DFT results

CdI2-type manganous iodide, at 2 GPa
functional: DFT (r2SCAN)
remark: not the ground state
largest atomic spin magnetic moment: 4.354 Bohr magnetons
experiment: MnI2 (CdI2 type, P-3m1) at ambient pressure: ordered moment 4.6 μB (for Mn, helimagnetic phase)

NbZrTi2O8 in I-4m2
functional: DFT (PBE)
D(E) averaged from about 0.4 eV below to about 0.4 eV above EF: 0.237 states/eV per atom
spin polarization P close to the Fermi level: 30.43 %
largest atomic spin magnetic moment: 0.492 Bohr magnetons

W2MoO9 in Cmmm, +2.25% shear strain between [001] and [010]
functional: DFT (PBEsol)
calculated Eg (direct): 0.996 eV

WMoZn12 in R-3m, -3% biaxial strain in the (0001) plane
functional: DFT (PBEsol)
net magnetic moment μ: 0.00 Bohr magnetons per atom